Crystal & Symmetry & Method & Atomic volume [Å3/atom] \\
\hline
Ca3ScZr2As6 & C2/m & r²SCAN & 23.2 \\